DFT results

At the RPBE//r2SCAN+rVV10 level, the reaction Al* + NMe3(g) → Al(NMe3)* at a top Al atom (originally bonded to 3 F and 3 O) on fluorinated alpha-Al2O3(0001), 10.2 F/nm² (in a rebuilt form of the surface, 1.37 nm² cell) (remark: not checked against measurements; a state may be metastable; the surface has many rebuilt forms, and lower ones may exist) shows a reaction energy of the ligand's uptake of -0.71 eV.
At the hybrid DFT (HSE06) level, a defect pair of a zinc atom occupying a gallium lattice site and a zirconium atom occupying a gallium lattice site in β-gallium oxide (charge +1, spin 1/2, on the Ga site with 4 O at a mean 1.84 Å and the Ga site with 6 O at a mean 2.00 Å, about C1 symmetry, nucleus: O with 2 Ga at 1.90 to 2.02 Å and 1 Zn at 1.98 Å, with the most spin) shows an isotropic ¹⁷O hyperfine coupling a of -72.4 MHz, an axial ¹⁷O hyperfine coupling b (A∥ = a + 2b) of -109 MHz, a quadrupole coupling eQVzz/h of ¹⁷O of -9.28 MHz, a field-gradient asymmetry η of 0.34, a net spin on the atom (in its Voronoi cell) of 0.694 electrons and a net s spin on the atom (in its PAW sphere) of 0.014 electrons.
At the ωB97M-V/SMD//B3LYP-D4 level, the second transition state in the aqueous cleavage of the Si-O bond of Si(OSiH3)(OH)2-OH (a cluster model of SiO2) by two HF (3 further explicit waters, etchant at 1 mol/L, its parts already together, associative path; at this point: 3 H transfers) shows a Si-O Wiberg bond order (bond to the leaving group) of 0.68, an intrinsic atomic orbital charge on the central Si of 1.93 e and an intrinsic atomic orbital charge on the leaving O of -0.87 e.
At the r2SCAN+rVV10 level, the magnesium interstitial in cristobalite-like germanium diselenide (space group I-42d, No. 122) (remark: this charge state isn't settled) shows a Bader charge of the Mg atom (defect charge -2) of 1.66 e.
At the ωB97M-V/SMD//B3LYP-D4 level, aqueous Si-N bond cleavage of SiF2-NH in the SiF2NH(SiH2NH)2 ring (silicon nitride cluster model) by HF with H3O⁺ (3 further explicit waters, etchant at 1 mol/L, its parts already together, associative path) (remark: this method missed its lab check; the change with temperature is unreliable; ωB97M-V's Si-N barriers are far below those from measured etch rates) shows a Gibbs energy barrier at 80 °C (largest rise from the reactants or any minimum reached first) of 33.4 kJ/mol and a log10 of the Eyring rate per bond in s⁻¹ (80 °C, 1 mol/L of preassociated etchant) of 7.9.
At the RPBE on rescaled r2SCAN geometries level, a free-standing [10-10] nanowire (d = 0.42 nm) of titanium (Ti) (space group P63/mmc, No. 194) (4 atoms per repeat) (remark: not checked against measurements) shows an excess energy over the bulk crystal (0 K) of 2.107 eV/atom and an excess energy per nominal surface area (0 K) of 1.99 J/m².
At the RPBE//r2SCAN+rVV10 level, the etch step (*Ge)GeCl3 + *Ge-Cl → *Ge + *Ge + GeCl4(g) (GeCl4 leaving, with a neighbour's Cl; once the site has reacted with 2 Cl2) on Si0.5Ge0.5(100) 2×1 with a single Cl bonded to each dimer atom (at a site where one Ge atom starts bonded to Cl at 2.17, Cl at 2.17, Cl at 2.18, Ge at 2.57 Å, 1.22 nm² cell) (remark: r2SCAN+rVV10 missed its lab check on barriers; a lower path may exist; includes the strain of a crowded layer; one random arrangement of the alloy) shows an activation barrier (from an intermediate) of 0.19 eV and a reverse barrier (from the adsorbed products) of 2.23 eV.
At the r2SCAN + T-matrix and Boltzmann transport level, a vanadium atom occupying a gallium lattice site in indium gallium zinc oxide (ZnInGaO4) (space group R3m, No. 160) (ordered model, charge +2, no free-carrier scattering, 1e20 defects/cm³) (remark: this method missed its lab check on dopants that give free carriers; the defect's scattering is probably a little low; the real, disordered material conducts heat much less well) shows a mean phonon-defect scattering rate from the force-constant change alone (0.5 THz) of 0.0089 ns⁻¹.
At the r2SCAN+rVV10 level, Rh_4 on hydroxylated monoclinic HfO2(-111), terminal OH density 2.3 nm⁻², bridging OH density 2.3 nm⁻² (unreacted with the surface) (remark: this method missed its lab check; rests on an intact structure that is metastable against reacting with the surface; the flat form isn't level) shows an energy of the heaped or upright form less the flat-lying form of -0.69 eV.
At the DFT (r2SCAN) level, I trapped at a vacancy of Ti in TiSi (space group Pnma) (I next to 6 Si and 4 Ti, host Si displaced off the lattice sites) (remark: not checked against measurements; the lowest interstitial has a host atom off its site, which may take a high barrier to reach; in the undisturbed crystal it would dissolve less, bind to vacancies much more strongly and perhaps move faster; the small cell strains the interstitial, raising its energy) shows a binding energy of interstitial I to the vacancy (positive if they attract, without zero-point energy) of 5.38 eV and a binding energy of interstitial I to the vacancy (positive if they attract, with zero-point energy) of 5.38 eV.
According to HSE06 on r2SCAN geometries, an O atom (bonded to 1 Ga and 2 Zn; 3.91 Å from the defect) at an O vacancy (charge +2; the missing O was bonded to 1 Ga and 3 Zn; nearest metals Ga at 2.1 Å, Zn at 2.7 Å, Zn at 2.8 Å, Zn at 2.9 Å and Ga at 3.2 Å) in amorphous Ga-Zn oxide (Ga:Zn = 1:1) (remark: such values missed their lab check; a learned potential made the glass; includes a lasting rearrangement of the glass) has a quadrupole coupling C_Q of ¹⁷O of 4.54 MHz.
At the rev-vdW-DF2 level, H elimination from adsorbed cyclo[CH2CH2CH2CH2CH] to adsorbed cyclo[CH2CH2CH2CHCH] plus adsorbed H on the Si-terminated Mo5Si3(110) surface (remark: not checked against measurements) shows a reaction energy (each species adsorbed separately) of -0.58 eV.
According to DFT (PBEsol), the band of the O-H stretch of hydrogen-bonded OH bonded to Si (the lower in wavenumber of 2 such; one mode per cell) at the reacting site before the step O-H* + SiMe3(OEt) → O-SiMe2(OEt)* + CH4 on amorphous SiO2 with a surface OH density of 4.1 nm⁻² (1.5 nm² cell) (remark: not checked against measurements; one small patch, and a learned potential made the glass) has an infrared intensity (per cell, field normal to the surface) of 0.1 km/mol.
According to BEEF-vdW on rev-vdW-DF2 geometries, an ordered monolayer of the sulfonic acid C4H10O3S (R-SO3H → RSO3* + ½ H2, R = butyl) on bare (110)-oriented tantalum surface (5.21 molecules per nm², 2 per cell) (remark: this kind of calculation missed its lab check; such changes were mostly too negative) has a change in work function on coating of -2.59 eV.
According to hybrid DFT (HSE06), a vacancy of Se next to a vacancy of Se in zinc-blende ZnSe (space group F-43m) (in its lowest form at each charge) (remark: not checked against measurements) has a change in formation energy at a hydrostatic volume change of -1.5% (charge +2, Fermi level at the valence band top) of 43 meV, a change in formation energy at a hydrostatic volume change of +1.5% (charge +2, Fermi level at the valence band top) of -69 meV, a change in formation energy at -2% biaxial strain in the (001) plane in the most favourable orientation (charge +2, Fermi level at the valence band top) of 41 meV, a change in formation energy at +2% biaxial strain in the (001) plane in the most favourable orientation (charge +2, Fermi level at the valence band top) of 15 meV, a change in formation energy at -1% strain under uniaxial stress along [110] in the most favourable orientation (charge +2, Fermi level at the valence band top) of 41 meV and a change in formation energy at +1% strain under uniaxial stress along [110] in the most favourable orientation (charge +2, Fermi level at the valence band top) of 10 meV.
At the DFT (PBEsol) level, a 6-atom manganese nucleus on the clean RuAl(110) surface (unreacted with the surface) (remark: the same calculation in r2SCAN+rVV10 missed its lab check) shows an energy of the heaped or upright form less the flat-lying form of 1.17 eV.
At the DFT (r2SCAN) level, a defect pair of a hafnium atom occupying an yttrium lattice site and a silicon atom occupying an yttrium lattice site in cubic yttrium oxide (space group Ia-3, No. 206) (charge 0, on the Y site with 6 O at 2.25 to 2.33 Å, atom: Hf with 6 O at 2.03 to 2.23 Å, part of the defect) shows a Bader charge of Hf (ground state) of 2.60 e.
At the ωB97M-V//ωB97X-D3(BJ) level, the gas-phase abstraction SiH(N(CH3)2)3 + OH → SiH(N(CH2)(CH3))(N(CH3)2)2 + H2O shows a reaction enthalpy at 298 K of -111.1 kJ/mol, a Gibbs energy of reaction at 100 °C and 1 bar of -118.0 kJ/mol, a Gibbs energy of reaction at 200 °C and 1 bar of -120.0 kJ/mol, a Gibbs energy of reaction at 300 °C and 1 bar of -122.2 kJ/mol and a Gibbs energy of reaction at 400 °C and 1 bar of -124.4 kJ/mol.
According to hybrid DFT (HSE06), a defect pair of a magnesium atom occupying a silicon lattice site and silicon on the carbon site in 4H-silicon carbide (in its lowest form at each charge) (remark: not checked against measurements) has a lowest principal value of the elastic dipole (positive if it expands the crystal) (charge 0) of 4.7 eV, a middle principal value of the elastic dipole (positive if it expands the crystal) (charge 0) of 36.5 eV and a highest principal value of the elastic dipole (positive if it expands the crystal) (charge 0) of 36.5 eV.
According to DFT (r2SCAN), interstitial oxygen near the interface between amorphous HfO2 and the underlying amorphous In2O3 (0.3 Å into the amorphous HfO2 from interface 2, bonded to 1 Hf + 2 O at charge +2, bonded to 3 Hf at charge -2) (remark: one site in one model; includes a wider rearrangement of the stack; not converged with the cell's size; its depth differs with its charge; the same calculation in HSE06 missed its lab check) has an effective correlation energy U (charge -1) of -0.34 eV.
At the RPBE level, the bcc Mo Σ11 (113)[1-10] symmetric tilt grain boundary containing Mg (one solute atom per 0.99 nm²) (remark: the same calculation in r2SCAN missed its lab check) shows a segregation energy from a substitutional site in bulk Mo (negative if bound) (most stable site) of -1.11 eV.
According to DFT (r2SCAN), polar orthorhombic (Pca21) ZrO2 with N on 1.56% of the anion sites and Cl on 1.56% of the anion sites (stress-free, Zr32O62NCl cell, uniform polarization reversal with the polar and spacer layers swapping roles) (remark: the same calculation in r2SCAN+rVV10 missed its lab check; another path to the same state is lower; real films switch at far lower fields) has an intrinsic coercive field from the path's steepest slope (forward) of 10.8 MV/cm and an intrinsic coercive field from the path's steepest slope (backward) of 6.9 MV/cm.
At the LC-ωPBE-D3(BJ)/SMD//B3LYP-D4 with no outer waters level, the aqueous equilibrium [Ce(H3SiO4)(H2O)7]³⁺ + H3SiO4⁻ ⇌ [Ce(H3SiO4)2(H2O)6]²⁺ + H2O (ligand, in any protonation state: silicate) (remark: the same calculation in ωB97M-V/SMD missed its lab check; the method's mean absolute error on like measurements is 10.4 log units) shows a log10 of the binding constant at 25 °C of 20.8.
According to r2SCAN on r2SCAN+rVV10 geometries, an F atom (bonded to Si; one of 2 alike) of intact adsorbed SiF2 on 1 ML H(fcc)/Ru(0001) (coverage 0.99 per nm²) (remark: a bond of the surface opens) has a Bader charge of F (ground state) of -0.84 e, a Bader charge of F (with the core hole, counting its charge) of -0.05 e, an adsorbate's gain of Bader electrons with the core hole (which overstates the charge transfer) of 0.69 and a range of the initial-state F 1s shifts over the like atoms (highest less lowest) of 0.15 eV.